Calculated properties

Crystal & Space group & Functional & Modulus of rigidity (Hill average) [GPa] & Young's modulus (Voigt–Reuss–Hill average) [GPa] & ν (Hill average) & Polycrystalline longitudinal elastic wave velocity vl [km/s] & vt (polycrystal) [km/s] & ΘD (elastic) [K] \\
\hline
orthorhombic V4Al & Fmmm, #69 & PET-OMat-S (machine-learned potential) & 32.16 & 90.24 & 0.403 & 5.979 & 2.410 & 338.4 \\